Calculated properties

Au (Fm-3m, #225), free-standing 1.56 nm diameter [100] nanowire, 45 atoms per unit cell / r2SCAN / average change in bond distances from the unrelaxed bulk cut to the optimized geometry -0.6 % / maximum internuclear distance across the wire 14.4 Å